We ran PBEsol+SOC on HgCoC4N4Se4 [I-4, no. 82] (-1.6% biaxial strain in the (001) plane) and found that its largest spin moment on one atom is 2.453 μB and its largest orbital moment on one atom, in size is 0.169 μB.

When Ba2MnP2O8 [C2/m] (-0.8% biaxial strain in the (001) plane) is calculated with DFT-r2SCAN, the largest spin moment on one atom is 4.285 μB, the energy relative to the unstrained cell is 1.014 meV/atom and the mean in-plane stress, positive in tension is -1.247 GPa.

We ran DFT-HSE06 on VPtSe4 [C2/m] (on the lattice of MnPtSe4) and found that its largest spin moment on one atom is 1.812 μB.

We ran DFT-HSE06 on Cr4AgHgSe8 [F-43m] (spins up-up-down-down) and found that its largest spin moment on one atom is 2.886 μB and its energy relative to the parallel start is 74.31 meV per Cr atom.

We ran rVV10 on VTi3S4Te4 [P3m1] (on the lattice of VSn3S4Te4) and found that its largest spin moment on one atom is 1.420 μB.

We ran DFT-r2SCAN on Mg2Mn2S3Se [Cm, no. 8] and found that its largest spin moment on one atom is 4.352 μB.

We ran DFT-PBEsol on FeBi2F8 [C2/m] (+0.5% biaxial strain in the (001) plane) and found that its largest spin moment on one atom is 3.429 μB, its energy relative to the unstrained cell is 0.236 meV/atom and its mean in-plane stress, positive in tension is 0.500 GPa.

We ran DFT (LDA) on CsCrAs2S7 [C2] (on the lattice of CsCrP2S7) and found that its largest spin moment on one atom is 2.847 μB.

When CmCl3 [P63/m, no. 176] (+3.6% shear strain between [11-20] and [1-100]) is calculated with DFT-HSE06, the largest spin moment on one atom is 6.782 μB.

When MoPO5 [C2/c, no. 15] (at 4 GPa) is calculated with DFT-PBEsol, the largest spin moment on one atom is 0.827 μB.

We ran DFT-PBEsol on Rh5Co [P2/m, no. 10] (spins parallel) and found that its largest spin moment on one atom is 1.574 μB, its density of states within about 0.4 eV of the Fermi level is 1.421 states/eV per atom and its spin polarisation near the Fermi level is 0.64 %.

We ran TASK on SrCrF4 [I4/mcm, no. 140] (spins alternating (101) planes) and found that its largest spin moment on one atom is 3.585 μB.